Calculated properties

Calculations on Na₂TaBiO₆ (R3) with r2SCAN meta-GGA yield an effective mass of electrons of 0.45 mₑ. With DFT (PBEsol), we obtain for BaCaMo2O8 (I-4) (remark: doubtful) an effective mass of electrons of 2.23 mₑ. Calculations on K₂CaCdSb₂ (P-4m2) with r2SCAN meta-GGA yield an effective mass of electrons of 0.14 mₑ. Calculations on SrP₄ (P2₁/c) with HLE16 yield an effective mass of electrons of 1.24 mₑ. Calculations on Cs6OSe2 (P-3m1) with r2SCAN+D3(BJ) yield an effective mass of electrons of 0.42 mₑ. With DFT (PBEsol), we obtain for Cd6SSeTe4 (P3m1) (remark: doubtful: the gap is so narrow that the bands may be inverted) an effective mass of electrons of 0.05 mₑ. Calculations on Na₂TeBr₃Cl₃ (Cm) with DFT (PBEsol) yield an effective mass of electrons of 1.19 mₑ. With vdW-DF-C09, we obtain for barium pyrovanadate (C2/m) an effective mass of electrons of 2.00 mₑ. With r2SCAN meta-GGA, we obtain for ScSb₂Se₃SBr (Cm) (remark: doubtful) an effective mass of electrons of 0.34 mₑ. With r2SCAN+D3(BJ)-ATM, we obtain for Sc₂In₂Al₃N₇ (R3m) an effective mass of electrons of 0.59 mₑ. Calculations on Cs₂Rb₂OBr₂ (I4/mmm) with DFT (PBEsol) yield an effective mass of electrons of 0.36 mₑ. With HISS, we obtain for B₃P₂N (P3m1) an effective mass of electrons of 0.48 mₑ. Calculations on SrZnCdF₆ (P312) with r2SCAN meta-GGA yield an effective mass of electrons of 0.55 mₑ. With r2SCAN+SOC, we obtain for Cu₂GaBS₄ (I-4) (remark: doubtful) an effective mass of electrons of 0.40 mₑ. With DFT-LDA, we obtain for GeBi₄STe₆ (P-3m1) an effective mass of electrons of 0.19 mₑ. Calculations on SnZrGe₂O₇ (C2) with mTASK (remark: doubtful) yield an effective mass of electrons of 1.12 mₑ. With PBEsol+D4, we obtain for CsRbAg₂S₂ (P4mm) an effective mass of electrons of 0.21 mₑ. With DFT-LDA, we obtain for strontium pyroniobate (C2/m) an effective mass of electrons of 1.96 mₑ. Calculations on Fr₆S₂IBr (P-6m2) with DFT (PBEsol) yield an effective mass of electrons of 0.28 mₑ. With DFT (PBEsol), we obtain for Y₂HfZrN₂O₄ (C2) an effective mass of electrons of 0.65 mₑ. Calculations on Ba2SrCaS4 (Cmmm) with r2SCAN meta-GGA (remark: doubtful) yield an effective mass of electrons of 0.44 mₑ. Calculations on MgGe₂S₂Se (Immm) with DFT-LDA (remark: doubtful) yield an effective mass of electrons of 0.17 mₑ. Calculations on KInSi₂O₆ (C2/c) with HSE06 hybrid DFT yield an effective mass of electrons of 0.44 mₑ. With DFT-LDA, we obtain for SnGeSi₂O₈ (Cmmm) an effective mass of electrons of 0.34 mₑ.